Q: What does r²SCAN+D3(BJ) give for monoclinic SrOBr (C2/m)?
A: The a is 6.599 Å, the b is 4.857 Å, the cell length c is 9.159 Å, the ρ is 4.163 g cm⁻³, the mean NN distance is 2.337 Å and the lattice parameter β (conventional cell) is 93.97 °.

Q: What does r2SCAN give for In3BAsSb3 (R3m)?
A: The a is 4.333 Å, the cell length c is 43.17 Å, the ρ is 5.646 g cm⁻³ and the mean NN distance is 2.568 Å.

Task: estimate the HSE06 result for tetragonal ScGaAlN3 (I4mm) ((110) plane strained biaxially by +1.5%).
Answer: a 3.056 Å, cell length c 12.80 Å, ρ 5.106 g cm⁻³, mean NN distance 2.037 Å, shortest Sc–neighbor distance in the first coordination shell 2.133 Å and distance from scandium to the furthest atom in its first coordination sphere 2.235 Å

Q: What does r2SCAN give for rhombohedral In6NP4As (R3)?
A: The a is 7.066 Å, the cell length c is 20.05 Å, the ρ is 5.183 g cm⁻³, the mean NN distance is 2.402 Å, the shortest P–neighbor distance in the first coordination shell is 2.511 Å and the distance from phosphorus to the furthest atom in its first coordination sphere is 2.576 Å.

Q: What does r2SCAN give for tetragonal Hf2PdAu3 (P4mm)?
A: The a is 3.521 Å, the cell length c is 8.671 Å, the ρ is 16.28 g cm⁻³, the mean NN distance is 2.848 Å and the mean interatomic distance between hafnium and its 10 nearest neighbouring atoms is 2.879 Å.

Task: estimate the HSE06 result for Cd3Zn3S2Te4 (Cm) (+1.5% biaxial strain in the (001) plane).
Answer: a 22.90 Å, b 4.379 Å, cell length c 7.020 Å, ρ 5.228 g cm⁻³, mean NN distance 2.565 Å and shortest S–neighbor distance in the first coordination shell 2.378 Å

Task: estimate the r2SCAN result for cubic NbRhCu4 (F-43m) (P = 9 GPa).
Answer: a 6.634 Å, ρ 10.24 g cm⁻³, mean NN distance 2.475 Å, shortest Rh–neighbor distance in the first coordination shell 2.749 Å, distance from rhodium to the furthest atom in its first coordination sphere 2.873 Å and change in cell volume -3.903 %

Task: estimate the r2SCAN result for monoclinic ZnCdSn2P2As2 (C2) (+3% [001] uniaxial strain).
Answer: a 8.381 Å, b 11.61 Å, cell length c 6.037 Å, ρ 5.083 g cm⁻³, mean NN distance 2.486 Å and shortest Sn–neighbor distance in the first coordination shell 2.542 Å

Task: estimate the HSE06 result for M-type LuTaO4 (C2/c).
Answer: a 6.912 Å, b 10.86 Å, cell length c 5.022 Å, ρ 9.775 g cm⁻³, mean NN distance 1.952 Å and lattice parameter β (conventional cell) 130.8 °
In experiments on LuTaO4 (phase not stated), the density is 9.75 g/cm³.

Task: estimate the r2SCAN result for Ru2As3Bi (Pm).
Answer: a 5.631 Å, b 3.101 Å, cell length c 6.415 Å, ρ 9.431 g cm⁻³, mean NN distance 2.488 Å and mean interatomic distance between bismuth and its 4 nearest neighbouring atoms 2.697 Å

Q: What does HSE06 give for monoclinic LaLuTa2O8 (C2)?
A: The a is 7.064 Å, the b is 11.15 Å, the cell length c is 5.086 Å, the ρ is 8.680 g cm⁻³, the mean NN distance is 1.967 Å and the lattice parameter β (conventional cell) is 129.8 °.

Task: estimate the r2SCAN result for tetragonal Ti2CuGe (P4/mmm) ((001) plane strained biaxially by -1%).
Answer: a 3.900 Å, cell length c 3.835 Å, ρ 6.602 g cm⁻³, mean NN distance 2.735 Å, shortest Ti–neighbor distance in the first coordination shell 2.735 Å and distance from titanium to the furthest atom in its first coordination sphere 2.758 Å

Q: What does r2SCAN give for ZnGeN2 (I-42d) (+0.5% biaxial strain in the (001) plane)?
A: The a is 4.580 Å, the cell length c is 8.706 Å, the ρ is 6.038 g cm⁻³, the mean NN distance is 1.911 Å, the shortest N–neighbor distance in the first coordination shell is 1.867 Å and the distance from nitrogen to the furthest atom in its first coordination sphere is 2.042 Å.

Task: estimate the HSE06 result for orthorhombic CsBi2F7 (Cmmm) (+1.5% [001] uniaxial strain).
Answer: a 7.296 Å, b 11.93 Å, cell length c 4.622 Å, ρ 5.645 g cm⁻³, mean NN distance 2.409 Å and shortest F–neighbor distance in the first coordination shell 2.294 Å

Task: estimate the r2SCAN result for orthorhombic La3As2S (Immm).
Answer: a 4.319 Å, b 6.101 Å, cell length c 12.92 Å, ρ 5.838 g cm⁻³ and mean NN distance 3.048 Å

Task: estimate the r2SCAN result for BeCdSe2 (Cm) (at 1.5 GPa).
Answer: a 12.96 Å, b 3.878 Å, cell length c 7.019 Å, ρ 5.319 g cm⁻³, mean NN distance 2.325 Å and shortest Cd–neighbor distance in the first coordination shell 2.609 Å